Computed values

Formula; Symmetry; Theory; Result
KNa3Cd4F12; Im-3; DFT-r2SCAN; "DOS effective mass md* of the conduction band 0.51 m_e; NC (300 K) 9.1e+18 per cm³; energy separation to the next conduction band 3.78 eV; hole effective mass mp* 1.7 m_e; hole density-of-states effective mass 6.4 m_e; effective valence band density of states (300 K) 4e+20 per cm³"
AgGa(SeO4)2; C2/m; DFT-r2SCAN; "DOS effective mass md* of the conduction band 0.43 m_e; NC (300 K) 7.1e+18 per cm³; energy separation to the next conduction band 1.79 eV; hole effective mass mp* 6.3 m_e; hole density-of-states effective mass 13 m_e; effective valence band density of states (300 K) 1.2e+21 per cm³"
LaRhSe3; Pnma; DFT-r2SCAN; "DOS effective mass md* of the conduction band 2.2 m_e; NC (300 K) 8.4e+19 per cm³; energy separation to the next conduction band 0.00 eV; hole effective mass mp* 0.70 m_e; hole density-of-states effective mass 0.79 m_e; effective valence band density of states (300 K) 1.8e+19 per cm³"
Rb3LiSi4; Pnma; DFT-r2SCAN; "DOS effective mass md* of the conduction band 0.66 m_e; NC (300 K) 1.3e+19 per cm³; energy separation to the next conduction band 0.00 eV; hole effective mass mp* 1.6 m_e; hole density-of-states effective mass 3.0 m_e; effective valence band density of states (300 K) 1.3e+20 per cm³"
NbBr2Cl2; Immm; r2SCAN+rVV10; "DOS effective mass md* of the conduction band 3.4 m_e; NC (300 K) 1.6e+20 per cm³; energy separation to the next conduction band 0.28 eV; hole effective mass mp* 25 m_e; hole density-of-states effective mass 25 m_e; effective valence band density of states (300 K) 3.2e+21 per cm³"
C4H10Cl2FeN2; C2/c; r2SCAN+rVV10; "DOS effective mass md* of the conduction band 5.3 m_e; NC (300 K) 3e+20 per cm³; energy separation to the next conduction band of the same spin 0.00 eV; separation between Ec↑ and Ec↓ 1.94 eV; hole effective mass mp* 13 m_e; hole density-of-states effective mass 8.5 m_e"
CsGdTeS; P-6m2; r2SCAN+rVV10; "DOS effective mass md* of the conduction band 1.1 m_e; NC (300 K) 2.8e+19 per cm³; energy separation to the next conduction band of the same spin 0.00 eV; hole effective mass mp* 0.91 m_e; hole density-of-states effective mass 3.1 m_e; effective valence band density of states (300 K) 1.4e+20 per cm³"
Ag4TiSe4; I-42m; r2SCAN+rVV10; "DOS effective mass md* of the conduction band 1.9 m_e; NC (300 K) 6.4e+19 per cm³; energy separation to the next conduction band 0.27 eV; hole effective mass mp* 1.4 m_e; hole density-of-states effective mass 3.7 m_e; effective valence band density of states (300 K) 1.8e+20 per cm³"
SrAg(SeO3)2; C2/c; DFT-r2SCAN; "DOS effective mass md* of the conduction band 12 m_e; NC (300 K) 1e+21 per cm³; energy separation to the next conduction band of the same spin 0.00 eV; hole density-of-states effective mass 18 m_e; effective valence band density of states (300 K) 1.9e+21 per cm³; energy separation to the next valence band of the same spin 0.00 eV"
NaCd2Zn2P3; R-3m; DFT-r2SCAN; "DOS effective mass md* of the conduction band 0.90 m_e; NC (300 K) 2.2e+19 per cm³; energy separation to the next conduction band 0.68 eV; hole effective mass mp* 0.61 m_e; hole density-of-states effective mass 1.7 m_e; effective valence band density of states (300 K) 5.4e+19 per cm³"
KRaUO4; I4mm; r2SCAN+U; "DOS effective mass md* of the conduction band 5.5 m_e; NC (300 K) 3.3e+20 per cm³; energy separation to the next conduction band of the same spin 0.00 eV; hole density-of-states effective mass 33 m_e; effective valence band density of states (300 K) 4.7e+21 per cm³; energy separation to the next valence band of the same spin 1.10 eV"
Fr2ScBr5; P4/mmm; r2SCAN+rVV10; "DOS effective mass md* of the conduction band 6.9 m_e; NC (300 K) 4.5e+20 per cm³; energy separation to the next conduction band 0.00 eV; hole effective mass mp* 1.7 m_e; hole density-of-states effective mass 3.2 m_e; effective valence band density of states (300 K) 1.4e+20 per cm³"
YVO3; P6_3cm; r2SCAN+U; "DOS effective mass md* of the conduction band 4.0 m_e; NC (300 K) 2e+20 per cm³; energy separation to the next conduction band of the same spin 0.03 eV; hole effective mass mp* 11 m_e; hole density-of-states effective mass 11 m_e; effective valence band density of states (300 K) 9.2e+20 per cm³"
Ba2SeBr2; R-3m; r2SCAN+rVV10; "DOS effective mass md* of the conduction band 1.8 m_e; NC (300 K) 5.8e+19 per cm³; energy separation to the next conduction band 1.60 eV; hole effective mass mp* 3.7 m_e; hole density-of-states effective mass 5.8 m_e; effective valence band density of states (300 K) 3.5e+20 per cm³"
GdYV2O8; I-4m2; DFT-r2SCAN; "DOS effective mass md* of the conduction band 0.79 m_e; NC (300 K) 1.8e+19 per cm³; energy separation to the next conduction band of the same spin 0.64 eV; separation between Ec↑ and Ec↓ 0.06 eV; hole effective mass mp* 4.6 m_e; hole density-of-states effective mass 6.1 m_e"
Cd2PtO4; Pbam; DFT-r2SCAN; "DOS effective mass md* of the conduction band 0.28 m_e; NC (300 K) 3.7e+18 per cm³; energy separation to the next conduction band 0.48 eV; hole effective mass mp* 1.3 m_e; hole density-of-states effective mass 1.3 m_e; effective valence band density of states (300 K) 3.9e+19 per cm³"
MgGe2Se3; Immm; DFT-r2SCAN; "DOS effective mass md* of the conduction band 0.54 m_e; NC (300 K) 1e+19 per cm³; energy separation to the next conduction band 0.20 eV; hole effective mass mp* 0.16 m_e; hole density-of-states effective mass 0.40 m_e; effective valence band density of states (300 K) 6.2e+18 per cm³"
CaMoSbO6; C2/c; r2SCAN+U; "DOS effective mass md* of the conduction band 6.7 m_e; NC (300 K) 4.3e+20 per cm³; energy separation to the next conduction band of the same spin 0.00 eV; hole effective mass mp* 8.7 m_e; hole density-of-states effective mass 8.5 m_e; effective valence band density of states (300 K) 6.2e+20 per cm³"
Ra2CmOsO6; Fm-3m; DFT-r2SCAN; "DOS effective mass md* of the conduction band 0.94 m_e; NC (300 K) 2.3e+19 per cm³; energy separation to the next conduction band of the same spin 1.01 eV; separation between Ec↑ and Ec↓ 2.63 eV; hole effective mass mp* 2.3 m_e; hole density-of-states effective mass 6.8 m_e"
C8H6AgNO2; P21/c; r2SCAN+rVV10; "DOS effective mass md* of the conduction band 7.3 m_e; NC (300 K) 5e+20 per cm³; energy separation to the next conduction band 0.00 eV; hole effective mass mp* 7.5 m_e; hole density-of-states effective mass 7.2 m_e; effective valence band density of states (300 K) 4.9e+20 per cm³"
Na4Au2SbAs; Amm2; DFT-r2SCAN; "DOS effective mass md* of the conduction band 0.45 m_e; NC (300 K) 7.5e+18 per cm³; energy separation to the next conduction band 0.26 eV; hole effective mass mp* 0.32 m_e; hole density-of-states effective mass 1.7 m_e; effective valence band density of states (300 K) 5.6e+19 per cm³"
SrCo(SO4)2; R-3; r2SCAN+U; "DOS effective mass md* of the conduction band 32 m_e; NC (300 K) 4.5e+21 per cm³; energy separation to the next conduction band of the same spin 1.01 eV; separation between Ec↑ and Ec↓ 2.01 eV; hole effective mass mp* 6.6 m_e; hole density-of-states effective mass 10 m_e"
Fr2Pt3S4; Fmmm; r2SCAN+rVV10; "DOS effective mass md* of the conduction band 4.2 m_e; NC (300 K) 2.2e+20 per cm³; energy separation to the next conduction band 0.16 eV; hole effective mass mp* 1.8 m_e; hole density-of-states effective mass 1.6 m_e; effective valence band density of states (300 K) 5.3e+19 per cm³"
Th2(BO4)(PO4); P21/c; DFT-r2SCAN; "DOS effective mass md* of the conduction band 33 m_e; NC (300 K) 4.7e+21 per cm³; energy separation to the next conduction band 0.00 eV; hole effective mass mp* 7.4 m_e; hole density-of-states effective mass 7.7 m_e; effective valence band density of states (300 K) 5.4e+20 per cm³"
C7H6ClNO3S; P2_1/c; r2SCAN+rVV10; "DOS effective mass md* of the conduction band 6.2 m_e; NC (300 K) 3.9e+20 per cm³; energy separation to the next conduction band 0.00 eV; hole effective mass mp* 6.3 m_e; hole density-of-states effective mass 6.6 m_e; effective valence band density of states (300 K) 4.2e+20 per cm³"
Fe(C3H6O)2(SCN)2; P-1; r2SCAN+rVV10; "DOS effective mass md* of the conduction band 2.9 m_e; NC (300 K) 1.2e+20 per cm³; energy separation to the next conduction band of the same spin 0.49 eV; separation between Ec↑ and Ec↓ 0.96 eV; hole effective mass mp* 12 m_e; hole density-of-states effective mass 11 m_e"
Tb6NiBr10; P-1; r2SCAN+rVV10; "DOS effective mass md* of the conduction band 1.1 m_e; NC (300 K) 2.9e+19 per cm³; energy separation to the next conduction band 0.11 eV; hole effective mass mp* 1.5 m_e; hole density-of-states effective mass 2.2 m_e; effective valence band density of states (300 K) 8.5e+19 per cm³"
Sr2YNi2GaO7; Ima2; r2SCAN+U; "DOS effective mass md* of the conduction band 1.1 m_e; NC (300 K) 2.9e+19 per cm³; energy separation to the next conduction band of the same spin 0.00 eV; hole effective mass mp* 1.1 m_e; hole density-of-states effective mass 3.5 m_e; effective valence band density of states (300 K) 1.7e+20 per cm³"
C4H18B12; C2/c; r2SCAN+rVV10; "DOS effective mass md* of the conduction band 8.3 m_e; NC (300 K) 6e+20 per cm³; energy separation to the next conduction band 0.00 eV; hole effective mass mp* 6.5 m_e; hole density-of-states effective mass 7.7 m_e; effective valence band density of states (300 K) 5.4e+20 per cm³"
CuMgSi2O6; C2/c; DFT-r2SCAN; "DOS effective mass md* of the conduction band 17 m_e; NC (300 K) 1.8e+21 per cm³; energy separation to the next conduction band of the same spin 0.00 eV; hole effective mass mp* 17 m_e; hole density-of-states effective mass 12 m_e; effective valence band density of states (300 K) 1e+21 per cm³"
Ba2PaO3N; Immm; DFT-r2SCAN; "DOS effective mass md* of the conduction band 0.59 m_e; NC (300 K) 1.1e+19 per cm³; energy separation to the next conduction band 0.19 eV; hole effective mass mp* 1.0 m_e; hole density-of-states effective mass 2.8 m_e; effective valence band density of states (300 K) 1.2e+20 per cm³"
CsCuCo2Cl8; R-3; r2SCAN+U+rVV10; "DOS effective mass md* of the conduction band 6.6 m_e; NC (300 K) 4.2e+20 per cm³; energy separation to the next conduction band of the same spin 0.04 eV; separation between Ec↑ and Ec↓ 2.93 eV; hole effective mass mp* 3.9 m_e; hole density-of-states effective mass 4.6 m_e"